FeB-type YNi (Pnma)
functional: r2SCAN
plasma frequency: 3.6 eV
rms Fermi velocity √⟨v_F²⟩: 0.38 ×10⁶ m/s
spin-summed density of states at the Fermi energy: 0.69 per eV per atom
λ_ep: 0.37
transport e-ph coupling strength (λ_tr): 0.38
phonon energy at which the cumulative transport electron-phonon coupling reaches half its total: 14 meV

HoAgPb (P63mc)
functional: r2SCAN
plasma frequency: 2.0 eV
rms Fermi velocity √⟨v_F²⟩: 0.54 ×10⁶ m/s
logarithmic average phonon frequency ω_log: 8.7 meV
Allen–Dynes root-mean-square phonon frequency ω_2: 10 meV
product λ⟨ω²⟩ of electron-phonon coupling strength and mean-square phonon energy: 11 meV²
λ-weighted median phonon energy: 8.6 meV